[HSE] 4H-SiC (P6_3mc), fluorine at the carbon position adjacent to vanadium at the silicon position, 4H polytype, charge 0, spin 1, on the hexagonal site of Si and the quasi-cubic site of C, about Cs symmetry, nucleus: Si with 4 C at 1.87 to 1.90 Å, 3.16 Å from the atom with the most spin, mean of 2 alike (remark: the isotropic part lacks core polarization): isotropic ²⁹Si hyperfine coupling a = -8.71 MHz, axial ²⁹Si hyperfine coupling b (A∥ = a + 2b) = -0.68 MHz